According to r2SCAN meta-GGA, substitutional platinum on an titanium site in a-TiSi (avg. over sites) (remark: not checked against measurements; a learned potential made the glass; sites were chosen for an easy hop of the host's atom) has a migration barrier into a neighboring Ti vacancy of 0.64 eV.